Calculated properties

| crystal | case | method | remark | result |
|---|---|---|---|---|
| elementary step CH3N* + * → CH2N* + H* on Mo(321) | - | optB88-vdW//rev-vdW-DF2 | the same calculation in rev-vdW-DF2 missed its lab check | forward barrier Ea,fwd, referenced to the adsorbed reactant 0.54 eV |
| gaseous BMe2(NH2) | name: aminodimethylborane | binary-encounter-Bethe (BEB) theory on Hartree-Fock orbitals with an ωB97M-V threshold | not checked against measurements | total electron ionization cross section at 100 eV 9.99 Å²; total electron ionization cross section at 200 eV 7.92 Å²; total electron ionization cross section at 500 eV 4.64 Å²; total electron ionization cross section at 1000 eV 2.81 Å² |
| gaseous GaBr3(CO) | name: tribromo(carbonyl)gallium | B2GP-PLYP-D3(BJ)//ωB97X-D3(BJ) | not checked against measurements | vertical ionisation energy (VIE) 10.60 eV; adiabatic ionisation energy 9.92 eV; EA_v 0.17 eV; adiabatic electron affinity EA_ad 1.87 eV; vertical photodetachment energy of the anion 2.95 eV |
| Si(100)-(2×1):F with one F on each dimer atom | etch step (*Ge)(*Si)SiF2 + HF(g) → (*Si)SiF3 + *GeH (HF breaking the Si-Ge back bond; once the site has reacted with 1 F2; Ge in place of one of the site's Si neighbours), 1.18 nm² slab cell | transition-state theory on r2SCAN+rVV10 | this method missed its lab check on barriers | log10 of the pseudo-first-order rate constant in s⁻¹ per free site, from the gas at 1 Torr and 25 °C -12.3; log10 of the pseudo-first-order rate constant in s⁻¹ per free site, from the gas at 1 Torr and 250 °C -5.9; log10 of the pseudo-first-order rate constant in s⁻¹ per free site, from the gas at 1 Torr and 600 °C -2.4; log10 k (k in s⁻¹) at 25 °C, starting from the adsorbed state -8.3; log10 k (k in s⁻¹) at 250 °C, starting from the adsorbed state 0.4; log10 k (k in s⁻¹) at 600 °C, starting from the adsorbed state 5.1 |
| clean Ge(001)-(2×1) under −1.5% biaxial strain | reaction BH3(g) → BH2* + H* (dissociative adsorption) at the two atoms of one dimer (bare Ge and bare Ge), in-plane supercell area 2.48 nm² | rev-vdW-DF2//r2SCAN+rVV10 | not checked against measurements; other bonds change too | ΔE_rxn from the separated reactants to the product -1.19 eV |
| an isolated pair of neutral Co and Sn atoms | lowest electronic state found | scalar-relativistic r2SCAN | - | HOMO level at 0.7 Å separation -4.94 eV; HOMO level at 0.8 Å separation -5.77 eV; HOMO level at 0.9 Å separation -5.22 eV; HOMO level at 1 Å separation -5.30 eV; HOMO level at 1.1 Å separation -5.45 eV; HOMO level at 1.2 Å separation -4.23 eV |
| methylated amorphous SiO2 (a model of SiOCH), with 2.8 Si-CH3 and 1.4 OH per nm², carrying the product of O-H* + Ru(dmbd)(CO)3 → O-Ru(CO)3(dmbd·H)* | reaction Ru(CO)3(dmbd·H)* + H2 → RuH(CO)3(dmbd·H)* + H* (with that H on an atom that held the fragment), supercell area 1.45 nm², p_gas = 10 Pa | transition-state theory on HSE06-D3(BJ)//r2SCAN+rVV10 | not checked against measurements; one patch of a glass that a learned potential made; the slab may have a lower form; with estimated vibrations | log10 of the rate constant from the adsorbed state in s⁻¹ at 250 °C 1.1 |
| vanadium on Hf's site beside a vacancy of S in free-standing monolayer 1T-HfS2 | - | rev-vdW-DF2 | a lower bound, as the guest's own compounds aren't counted; not checked against measurements | neutral dopant formation energy in Hf-rich conditions with bcc V as the dopant reference 2.52 eV; neutral dopant formation energy in S-rich conditions with bcc V as the dopant reference 0.16 eV |